Computed values

the step CH₃OH* + F* → CH₃O* + HF* on Ir(211) with a preadsorbed F coverage of 12.8 nm⁻² (simulation cell of 1.09 nm² in the surface plane) was studied in harmonic transition-state theory on RPBE//rev-vdW-DF2 (remark: the layer rearranges into a higher form than its reference, and a lower one may exist; an adsorbed state may be short-lived), where its base-10 logarithm of the per-site reverse rate constant in s⁻¹ at 300 °C and unit coverages equals 13.1.
SiH₂Cl₂ on F-passivated α-Al₂O₃(0001) with 5.1 terminal and 5.1 bridging F per nm² (coverage 0.73 per nm², reacted: split into SiH2Cl (on F) and Cl (on Al), 1 Si-Cl bond opened) was studied in HSE06-D3//r2SCAN+rVV10 (remark: not checked against measurements; other products may be lower), where its reactive chemisorption energy, gas-phase reference (negative = exothermic) equals -0.99 eV.
Within optB86b-vdW, a parallel bilayer of CdI2-type ZnBr2 on SnSe2 in AbC BcA stacking (sites lettered from the bottom, anions in capitals, strained to a common lattice) (remark: not checked against measurements; sensitive to the choice of valence shells) is found to have a ΔE_stack vs. AbC AbC of 8.40 meV per unit cell and a van der Waals gap (distance between facing atomic planes) of 3.232 Å.
An In atom (with a share of the trapped electrons; neighbours O at 2.12, 2.23, 2.36 and 2.39 Å; nearest metal Zn at 2.63 Å; 1.79 Å from the defect) at an O vacancy with one H 4.1 Å away (charge -1; as H on metal; the missing O was bonded to 2 In and 2 Zn; the metals nearest to the vacant site are Zn at 1.6 Å, In at 1.8 Å, In at 2.5 Å, In at 3.1 Å and Zn at 3.3 Å) in indium zinc oxide (amorphous, 1 In per 1 Zn) was studied in HSE06 ΔSCF on r2SCAN geometries (remark: not checked against measurements; a learned potential made the glass; metals trap two of the electrons, and in HSE06 such forms are almost never as stable as charge +1; without the cell's charged background, about 0.2 eV higher per unit of positive charge), where its In 3d chemical shift in binding energy, referenced to the average of all In sites in the defect-free film equals -0.11 eV.
The etch step *AsH + HCl(g) → Cl (on 1 In) + *AsH-H (HCl splitting its H-Cl bond; once the site has reacted with 1 HCl) on bare In0.5Ga0.5As(110) (1.46 nm² cell) was studied in r2SCAN+rVV10 (remark: the alloy is an ordered stand-in), where its Δμ⊥ per cell (initial surface → TS, outward positive) equals -0.13 e Å and its change in surface-normal dipole per cell with products adsorbed vs. the pre-reaction surface (outward positive) equals -0.23 e Å.
Within RPBE//r2SCAN+rVV10, the reaction In* + 3 F* + 3 CF3COOH(g) → In vacancy + In(CF3COO)3(g) + 3 HF(g) at a top In atom (originally bonded to 6 F) on InF₃ (011̄2) surface (lateral cell area of 1.17 nm²) (remark: r2SCAN+rVV10 missed its lab check on which materials etch) is found to have an overall energy of reaction per atom etched of 2.60 eV.
Within r²SCAN, C bound to a monovacancy in zirconium (P6₃/mmc, No. 194) (C at a site neighboring 6 Zr) (remark: not checked against measurements; a site further from the vacancy may bind it more) is found to have a vacancy trapping energy of interstitial carbon neglecting zero-point energy (positive when trapping is favorable) of -0.06 eV and a ZPE-corrected binding energy of interstitial carbon to the vacancy (positive for attraction) of -0.06 eV.
Within optB86b-vdW on r2SCAN geometries, chromium replacing nickel (CrNi) in dinickel silicide (Pnma, No. 62) (lowest of the nonequivalent sites, elemental-reference or zero-vacancy-energy bounds for the rich limits, equilibrium with other compounds disregarded) (remark: not checked against measurements) is found to have a solution energy of Cr under Ni-rich conditions, relative to bulk Cr of 1.03 eV and a solution energy of Cr under Si-rich conditions, relative to bulk Cr of 0.22 eV.